Calculated properties

1. MgLi in P-6m2: r²SCAN density of states within about 0.2 eV of the Fermi level 0.442 states/eV per atom, Drude plasma energy (mean over directions) 7.047 eV, Drude plasma energy (in the basal plane) 7.428 eV, Drude plasma energy (along c) 6.216 eV, resistivity times mean free path, ρλ (mean over directions) 9.804 10⁻¹⁶ Ω m², resistivity times mean free path, ρλ (in the basal plane) 8.764 10⁻¹⁶ Ω m²